DFT results

DFT-r2SCAN gives ZrZnCu [P-6m2] (on the lattice of ZrAuCu) an e-ph resistivity at 300 K (I ∥ ab) of 103.8 micro-ohm cm and an electronic mean free path ℓ at 300 K of 2.115 nm.
DFT-PBEsol gives MgO₈P₂Pb [C2/m] a softest optical mode frequency at q = 0 (negative if unstable) of 98.98 1/cm.
vdW-DF3-opt1 gives KMgPCl6 [P312] (+3.6% biaxial strain in the (10-10) plane, other dimensions held) a calculated smallest direct gap of 3.166 eV.
SCAN0 predicts that Mo₂S₈Zr [P3̄m1] has a calculated bandgap energy of 1.9 eV.